Calculated properties

According to LDA, WReS3Se (space group P3m1) has an enthalpy of formation of -0.67 eV atom⁻¹. At the GW (G0W0@PBE) level, tetragonal PbTiO3 (+0.8% biaxial strain in the (110) plane) shows a calculated band gap of 3.58 eV. At the rSCAN level, AgBSi (space group P63/mmc) shows a calculated band gap of 0.00 eV. According to rev-vdW-DF2, Ti5Si3 (space group I4/mcm) (remark: doubtful: it includes the strain energy of another functional's geometry) has an enthalpy of formation of -0.72 eV atom⁻¹. Experimentally, Ti5Si3 (P63/mcm) has a formation enthalpy of -580 kJ/mol (298 K).